Computed values

Compound  Symmetry  Case  Theory  Remark  Result
platinum dialuminide (PtAl2)  Fm-3m  substitutional Al on the Pt sublattice paired with a single Pt vacancy  RPBE  the same calculation in r2SCAN missed its lab check on diffusion in compounds  effective formation energy (stoichiometric crystal at 300 °C) 2.78 eV
amorphous InGaZnO4 of low density (5.53 g/cm³)  -  24 In atoms, defect-free, quenched sample 5  r2SCAN with semicore states  such values missed their lab check, which had only other elements; a learned potential made the glass  mean size of the quadrupole coupling C_Q of ¹¹⁵In (over all) 218 MHz; mean size of the quadrupole coupling C_Q of ¹¹⁵In (over the 12 bonded to 5 O) 242 MHz; mean size of the quadrupole coupling C_Q of ¹¹⁵In (over the 11 bonded to 6 O) 186 MHz